Simulation summary

1. CsAlSi (P-6m2): AM05 arithmetic mean of the Voigt and Reuss shear moduli 21.33 GPa, Hill-averaged Young's modulus 52.38 GPa, c11 90.44 GPa, c12 29.81 GPa, c13 3.87 GPa
2. MgZn2CdTe4 (Pm, No. 6): PET-MAD-S 1.6 (machine-learned potential) arithmetic mean of the Voigt and Reuss shear moduli 17.65 GPa, Hill-averaged Young's modulus 46.36 GPa, VRH Poisson's ratio 0.313, longitudinal wave velocity of the polycrystalline aggregate 3.547 km s⁻¹, shear sound speed (polycrystalline) 1.851 km s⁻¹, Debye temperature from elastic constants 195.6 K